First-principles data

Formula  Symmetry  Theory  Result
ScTi9N9  P-1  r²SCAN  shear modulus G 171 GPa; Young's modulus 420 GPa
P212121 BeO2H2(001) on Fm-3m PbSe(110), fit 3  -  r2SCAN+rVV10  W_sep 0.424 J m-2; shortest interatomic distance across the interface 2.30 Å; interface dipole (ID) 0.0324 eV